Computed values

Ca2Ir4NiP3 [P-4m2], neutral O interstitial, 30-atom cell, from the pure elements; LDA (remark: doubtful: it includes the strain energy of another functional's geometry); formation energy E_f: -1.88 eV
Ba4 Ca3 Sr1 [No. 123], point defect Sr_Ba^{0}, 32-atom cell, μ_i = μ_i(pure element); r2SCAN+D3(BJ); formation energy E_f: -0.02 eV
Mg2 Se3 Te2 Zn3 [No. 8], point defect Te_Se^{0} (site 3 of 3), 30-atom cell, μ_i = μ_i(pure element); PBEsol+D3(BJ) (remark: doubtful: it includes the strain energy of another functional's geometry); formation energy E_f: 0.87 eV
Ga1 Mn6 Sn5 Zr1 [No. 187], point defect v_Sn^{0} (site 1 of 4), 39-atom cell, μ_i = μ_i(pure element); MACE-MPA-0 (machine-learned potential); formation energy E_f: 1.79 eV
Ag2GaAl6 [C2/m], neutral Ne interstitial, 27-atom cell, from the pure elements; PBEsol (remark: doubtful: the cell, or its vacuum, may be too small for this result); formation energy E_f: 3.64 eV
Hf2WGa2 [P4/mbm], neutral W-on-Hf antisite, 30-atom cell, from the pure elements; rev-vdW-DF2 (remark: doubtful: it includes the strain energy of another functional's geometry); formation energy E_f: 1.24 eV
Ga3 In5 Se4 Te4 [No. 8], point defect v_Se^{0} (site 1 of 4), 48-atom cell, μ_i = μ_i(pure element); rVV10; formation energy E_f: 1.93 eV
Mo1 S3 Se1 Ta1 [No. 164], point defect Ta_Mo^{0}, 36-atom cell, μ_i = μ_i(pure element); LDA (remark: doubtful: it includes the strain energy of another functional's geometry); formation energy E_f: -0.76 eV
InGa5P4As2 [C222], neutral Ga interstitial, 24-atom cell, from the pure elements; r2SCAN; formation energy E_f: 3.85 eV
Be3 Hg1 Te6 Zn2 [No. 156], point defect v_Te^{0} (next to 3 Be and 1 Zn), 36-atom cell, μ_i = μ_i(pure element); LDA (remark: doubtful: it includes the strain energy of another functional's geometry); formation energy E_f: 3.99 eV
W1 Zn6 [No. 225], point defect Zn_W^{0}, supercell size: 28 atoms, chemical potential limit: Zn-rich; PET-OMat-S (machine-learned potential); formation energy E_f: 1.07 eV
Cd5 Pb1 S3 Te3 [No. 8], point defect S_Te^{0} (next to 4 Cd), 36-atom cell, μ_i = μ_i(pure element); LDA (remark: doubtful: it includes the strain energy of another functional's geometry); formation energy E_f: -0.05 eV
Ga1 Ir1 Mn1 Ru1 [No. 160], point defect v_Mn^{0}, 32-atom cell, μ_i = μ_i(pure element); SevenNet-0 (machine-learned potential); formation energy E_f: 2.08 eV
Br1 P1 Zn2 [No. 122], point defect v_Br^{0}, 32-atom cell, μ_i = μ_i(pure element); HSE06 (remark: doubtful: it includes the strain energy of another functional's geometry); formation energy E_f: 3.74 eV
Zn4S3Te [P-4m2], neutral Te-on-S antisite (site 2 of 2), 32-atom cell, from the pure elements; r2SCAN; formation energy E_f: 1.22 eV
K3 Si1 Te3 [No. 12], point defect v_Si^{0}, 28-atom cell, μ_i = μ_i(pure element); HSE06; formation energy E_f: 2.89 eV
Al4 Ga3 P7 [No. 146], point defect P_Ga^{0}, 28-atom cell, μ_i = μ_i(pure element); PBEsol; formation energy E_f: 2.59 eV
Fr2 O4 Ta1 Tl1 [No. 44], point defect v_Tl^{0}, 32-atom cell, μ_i = μ_i(pure element); LDA (remark: doubtful: it includes the strain energy of another functional's geometry); formation energy E_f: 1.82 eV
Ir3 W1 [No. 221], point defect O_i^{0}, supercell size: 32 atoms, chemical potential limit: W-rich; LDA (remark: doubtful: it includes the strain energy of another functional's geometry); formation energy E_f: 0.81 eV
Mg4 O7 Zn3 [No. 146], point defect v_O^{0} (site 2 of 3), 28-atom cell, μ_i = μ_i(pure element); optB88-vdW (remark: doubtful: it includes the strain energy of another functional's geometry); formation energy E_f: 5.79 eV
TiClI2 [Cmcm], neutral Cl vacancy, 32-atom cell, from the pure elements; r2SCAN+D3(BJ); formation energy E_f: 3.22 eV
Sc6GeAs2Te3 [P-1], neutral Sc vacancy (next to 3 As and 3 Te), 36-atom cell, from the pure elements; PBEsol; formation energy E_f: 2.54 eV
Pb4 S6 Se1 Sn3 [No. 8], point defect v_Pb^{0} (site 1 of 4), 42-atom cell, μ_i = μ_i(pure element); SCAN (remark: doubtful: it includes the strain energy of another functional's geometry); formation energy E_f: 1.35 eV
YMnGeO5 [P-1], neutral Y vacancy, 32-atom cell, from the pure elements; HSE06 (remark: doubtful: it includes the strain energy of another functional's geometry); formation energy E_f: 12.00 eV
Cl4 Cr1 Li2 [No. 15], point defect O_i^{0}, 28-atom cell, μ_i = μ_i(pure element); TPSS (remark: not the ground state; doubtful: it includes the strain energy of another functional's geometry); formation energy E_f: -0.82 eV
Bi8 Pd3 Pt1 [No. 148], point defect Bi_i^{0}, 24-atom cell, μ_i = μ_i(pure element); HSE06 (remark: doubtful: it includes the strain energy of another functional's geometry); formation energy E_f: 1.98 eV
Ag1 Cs2 F6 Sc1 [No. 225], point defect Ag_i^{0}, 40-atom cell, μ_i = μ_i(pure element); MS0 (remark: doubtful: it includes the strain energy of another functional's geometry); formation energy E_f: 4.75 eV
S2 Se6 Ta1 W3 [No. 187], point defect Se_S^{0}, 48-atom cell, μ_i = μ_i(pure element); r2SCAN+D3(BJ); formation energy E_f: 0.45 eV
As1 C2 P1 Ti4 [No. 187], point defect C_As^{0}, 32-atom cell, μ_i = μ_i(pure element); PBEsol; formation energy E_f: 3.20 eV
C2 Ge1 Si13 [No. 8], point defect v_Si^{0} (site 8 of 10), 32-atom cell, μ_i = μ_i(pure element); optB88-vdW (remark: doubtful: it includes the strain energy of another functional's geometry); formation energy E_f: 1.61 eV
Au15AgIn4 [P4/mmm], neutral Au-on-In antisite (site 1 of 2), 40-atom cell, from the pure elements; PET-OMat-S (machine-learned potential); formation energy E_f: 0.38 eV
K2NbCl6 [P4/mnc], neutral Nb vacancy, 36-atom cell, from the pure elements; SevenNet-l3i5 (machine-learned potential); formation energy E_f: 5.10 eV